DFT results

[vdW-DF-cx+SOC] Fe6ZnGe (space group P4/mmm): net magnetic moment = 1.75 μB/atom
[HISS] AlNi2Fe2 (space group R-3m): volume = 12.0 Å³/atom